Computed values

With PBE0-D3(BJ)/SMD//B3LYP-D4 with no outer waters, we obtain for the aqueous conversion of [Co(C2H4O7P2)(H2O)4]²⁻ (octahedral, quartet, ligand bound by 2 phosphoryl O, protonated at alcohol O) to [Co(C2H5O7P2)(OH)(H2O)]²⁻ (tetrahedral, quartet, ligand bound by 2 phosphoryl O, protonated at alcohol O and phosphoryl O) (balanced by liquid water; ligand, in any protonation state: 1-hydroxyethane-1,1-diphosphonate) (remark: not checked against measurements) a standard Gibbs energy difference (products − reactants) at 25 °C of 0.3 kJ/mol.

With GGA-PBEsol, we obtain for the [1-10] symmetric tilt grain boundary Σ11(113) in fcc-Ag (remark: not checked against measurements) a work of separation into two free surfaces of 2.14 J m⁻².

With r²SCAN with semicore states, we obtain for a Zn atom (bonded to 4 O at 1.94 to 2.02 Å) in amorphous In-Ga-Zn oxide (In:Ga:Zn = 1:1:4) (defect-free, quenched sample 1) (remark: such values missed their lab check; a learned potential made the glass) a ⁶⁷Zn NQCC (C_Q) of 24.1 MHz.

With r²SCAN-D4/SMD//B3LYP-D4 with no outer waters, we obtain for the reaction [VO(O2)(H2O)4]⁺ + H2O2 ⇌ [VO(H2O2)(O2)(H2O)3]⁺ + H2O in aqueous solution (ligand, in any protonation state: peroxide) (remark: not checked against measurements, and ωB97M-V/SMD's mean absolute error on binding constants is 8.1 log units) a log K at 25 °C of -4.0.

With r²SCAN, we obtain for the Σ73 (830)[001] symmetric tilt grain boundary in fcc Al a nearest-neighbour Al–Al spacing (minimum) of 2.51 Å.

Calculations on antiparallel BL HfS2 in the AbC AcB → AbC BaC sliding transition (P = 8 GPa along the layer normal, ABC notation starting at the bottom, uppercase for anion sites) with optB86b-vdW (remark: not checked against measurements; sensitive to the choice of valence shells) yield a FK-model line energy of a shear stacking boundary of 1.407 eV/nm, a tensile-type domain boundary energy (Frenkel-Kontorova) of 2.190 eV/nm and a width of a tensile stacking boundary according to the Frenkel-Kontorova model of 3.46 nm.

With HSE06 ΔSCF, we obtain for an O atom (bonded to 2 Si at 1.63 to 1.67 Å with an angle of 135°; 3.5 Å from the defect's centre; 0.9 Å into the amorphous SiO2 from the Si/SiO2 interface at the channel's lower face) at a Si dangling bond (backed by three Si) (charge 0; spin moment 1 μB; 0.7 Å into the Si from the Si/SiO2 interface at the channel's lower face) in a stack of La-incorporated HfO2/SiO2 on Si(001) (remark: atoms' shifts narrowly missed their lab check; one small model of the interface; the mean of any spin-split line) an O 1s core-level shift relative to the same atom in the defect-free structure of -0.02 eV.

Calculations on CH2CC* dissociation into CH2C* and C* on the Ru/Si-terminated (110) surface of CsCl-type RuSi with r²SCAN+rVV10//rev-vdW-DF2 (remark: the same calculation in rev-vdW-DF2 missed its lab check) yield an intrinsic activation energy of the surface step, from the adsorbed reactant of 1.40 eV.

Calculations on gaseous TiMeCl (name: chloro(methyl)titanium) with ωB97M-V//ωB97X-D3(BJ) (remark: a ground state's spin is unsure) yield a Ti 4s character of the excess-electron orbital in the relaxed anion of 51 %, a Ti 3d character of the excess-electron orbital in the relaxed anion of 40 %, a residual weight of the relaxed anion's extra-electron orbital after projecting out the occupied free-atom shells of 7 % and an RMS radius of the excess-electron orbital in the relaxed anion of 2.2 Å.

Calculations on rutile TiO2 with 1 Si for Ti in 8 formula units ((110) film at +2% biaxial strain, space group C2) with DD-PBE0 on r²SCAN+rVV10 geometries (remark: not checked against measurements; for one orientation of the dopants) yield a calculated Eg of 3.12 eV.

Calculations on the gas-phase dissociation Ru(CO)4(CNMe) → Ru(CO)3(CNMe) + CO (CNMe: methyl isocyanide) with r²SCAN-D4//ωB97X-D3(BJ) (remark: not checked against measurements) yield a bond dissociation energy at 0 K of 1.49 eV.

Calculations on Ti substituted for Al at the (211) twin boundary of θ-phase CuAl2 (energetically preferred site, 0.74 nm² of boundary area per solute atom) with r²SCAN yield a closest Ti-Cu separation at the solute atom of 2.64 Å, a closest Ti-Al separation at the solute atom of 2.66 Å, a Q_Bader(Ti solute) of 1.21 e, a m_Hirshfeld of the Ti solute of 0.00 Bohr magnetons and a site volume of the Ti solute from Voronoi tessellation of 15.6 Å^3.

Calculations on an isolated pair of neutral Cs atoms (lowest electronic state found, relative to the separate atoms) with scalar-relativistic LDA (remark: not checked against measurements) yield an interatomic potential energy U(r) at r = 0.35 Å of 10612.5 eV, an interatomic potential energy U(r) at r = 0.4 Å of 7345.6 eV, an interatomic potential energy U(r) at r = 0.45 Å of 5254.6 eV, an interatomic potential energy U(r) at r = 0.5 Å of 3822.2 eV, an interatomic potential energy U(r) at r = 0.6 Å of 2098.0 eV and an interatomic potential energy U(r) at r = 0.7 Å of 1278.9 eV.

Calculations on a Ga vacancy in Ga1 N1 (total magnetic moment 3 μB for q = 0 and 2 μB for q = -1) with r²SCAN (remark: the spin is unsure) yield a mass-weighted atomic displacement between the relaxed 0 and -1 charge states of 1.42 amu^½ Å and a maximum atomic displacement between charge states 0 and -1 of 0.08 Å.

With r²SCAN, we obtain for an O atom (neighbours Ga at 1.85 Å (which has 4 O), Ga at 1.85 Å (4 O), Ga at 1.95 Å (4 O); 2.75 Å from the defect) at an O vacancy (charge +1; the missing O was bonded to 3 Ga; nearest metals Ga at 1.8 Å, Ga at 1.9 Å, Ga at 2.7 Å, Ga at 3.4 Å and Zn at 3.4 Å) in Ga-Zn-O in the amorphous phase (Ga:Zn at. ratio 2:1) (remark: not checked against measurements; a learned potential made the glass; this form is never the stable one in HSE06) an oxygen-17 isotropic hyperfine coupling (HFC) of -75.1 MHz, a smallest-magnitude principal component of the oxygen-17 hyperfine interaction of -66.9 MHz, an oxygen-17 principal hyperfine parameter A of intermediate magnitude of -67.2 MHz and a principal ¹⁷O HFCC (largest in magnitude) of -91.1 MHz.

Calculations on a Si dangling bond (three C back bonds) near the interface of SiO2 with the polar faces of 4H-SiC (0.8 Å into the 4H-SiC from interface 1, the Si face, (0001), of 4H-SiC against SiO2, total charge 0, reaction: Si• + HCl → Si-Cl + H) with r²SCAN + transition-state theory with a kT/h prefactor (remark: one path at one site in one model; the released atom ends up bonded, not free; not checked against measurements) yield a zero-point-corrected log10 of the reverse reaction rate in s⁻¹ at 125 °C of -15.7 and a zero-point-corrected log10 of the reverse reaction rate in s⁻¹ at 400 °C of -3.8.